Simulation summary

- antifluorite Ag2Te: GGA-PBE magnetic moment 0.0 Bohr magnetons per atom
- Cs2KMnF6 (I4/mmm): r²SCAN (remark: the magnetic order is undecided) magnetic moment 0.4 Bohr magnetons per atom
- MgHf2O5 (magnesium hafnium oxide) (C2/m, #12): HSE computed E_g (direct) 5.94 eV, density 7.75 g/cc, formation energy with respect to competing phases 137 meV atom⁻¹
- K-Ca-Bi compound KCaBi (P-62m, #189): HSE computed E_g (direct) 0.61 eV
- hexagonal Sc3In: r²SCAN heat of formation -0.4 eV atom⁻¹
- CsLiCoS2 (cesium lithium cobalt sulfide) (P21/c, #14): r²SCAN largest atomic magnetic moment 2.25 μB, J_s 0.00 T, lowest energy among non-FM spin configurations, referenced to FM -102 meV per magnetic atom
- Tm-Mg-Tl compound TmMg5Tl3 (Amm2, #38): r²SCAN average volume per atom 24 Å³/atom
- Hg3MoO4 (C2/m): r2SCAN+D4 average volume per atom 19 Å³/atom